Calculated properties

Within r2SCAN meta-GGA, Heusler LiNi2Ge is found to have a superconducting transition temperature for μ* = 0.10 of 0.30 K and a superconducting transition temperature for μ* = 0.16 of 0.00 K.
Within r2SCAN meta-GGA, orthorhombic Sc3RhGaAl2Ge2 [Amm2] is found to have a superconducting transition temperature for μ* = 0.10 of 0.00 K and a superconducting transition temperature for μ* = 0.16 of 0.00 K.
Within r2SCAN meta-GGA, rhombohedral Al8C3N4 [R-3m] is found to have a superconducting transition temperature for μ* = 0.10 of 0.00 K and a superconducting transition temperature for μ* = 0.16 of 0.00 K.
tetragonal Mg2Pt [I4/mcm] was studied in r2SCAN meta-GGA, where its superconducting transition temperature for μ* = 0.10 equals 0.00 K and its superconducting transition temperature for μ* = 0.16 equals 0.00 K.
η-AuSn4 [Ccce] was studied in PBEsol + spin-orbit coupling, where its superconducting transition temperature for μ* = 0.10 equals 2.6 K and its superconducting transition temperature for μ* = 0.16 equals 1.3 K.
trigonal HfAl4C4 [P-3m1] was studied in PBEsol + spin-orbit coupling, where its superconducting transition temperature for μ* = 0.10 equals 0.00 K and its superconducting transition temperature for μ* = 0.16 equals 0.00 K.
Within r2SCAN meta-GGA, orthorhombic Pd7Se4 [P21212] is found to have a superconducting transition temperature for μ* = 0.10 of 0.48 K and a superconducting transition temperature for μ* = 0.16 of 0.00 K.
orthorhombic Sc4SbS2 [Cmcm] was studied in PBEsol + spin-orbit coupling, where its superconducting transition temperature for μ* = 0.10 equals 0.00 K and its superconducting transition temperature for μ* = 0.16 equals 0.00 K.